Calculated properties

Task: estimate the optB88-vdW result for W3Mo (Immm).
Answer: mean atomic volume 16.0 Å^3/atom

Q: What does MACE-MPA-0 (machine-learned potential) give for SnAuBa (P6_3/mmc)?
A: The mean atomic volume is 32.8 Å^3/atom.